Crystal & Symmetry & Case & Functional & Result \\
\hline
BaCaSn₂O₆ & P4/mmm, #123 & - & DFT-r2SCAN & E$_{form}$ -2.39 eV per atom \\
AlN$_4$ScY$_2$ & Pmm2, no. 25 & - & PET-OMAD-S (machine-learned potential) & E$_{form}$ -1.56 eV per atom \\
V2AlO4 & I41/amd & -1.5% biaxial strain in the (001) plane & DFT-PBEsol & net spin moment 0.00 μB/atom \\
Br$_3$PSc$_2$ & P4/mmm, no. 123 & - & DFT-PBE & average DOS within approximately ±0.2 eV of the Fermi level 0.363 states/eV per atom; Hill-averaged shear modulus G$_H$ 31.76 GPa; E$_{Hill}$ 79.70 GPa; stiffness matrix element C11 120.3 GPa; stiffness matrix element C12 25.36 GPa; stiffness matrix element C13 10.13 GPa \\